{"compound": "PtPb4 (100) surface", "space_group": "P4/nbm, #125", "system": "13.4 Å thick film", "method": "PBEsol", "DOS within ~0.2 eV of EF [states/eV per atom]": 0.550}
{"compound": "LaFeSi (100) surface", "space_group": "P4/nmm, #129", "system": "16.2 Å thick film", "method": "r2SCAN", "remark": "doubtful", "DOS within ~0.2 eV of EF [states/eV per atom]": 0.966}